Task: estimate the DFT (PBEsol) result for rock salt germanium carbide (space group Fm-3m) (+1.5% biaxial strain in the (001) plane).
Answer: D(E) averaged from about 0.2 eV below to about 0.2 eV above EF 0.433 states/eV per atom, mean magnitude of the group velocity on the Fermi surface 6.927 10⁵ m/s, energy difference ΔE with respect to the unstrained lattice 4.031 meV/atom and average in-plane normal stress (+ tensile, − compressive) 4.744 GPa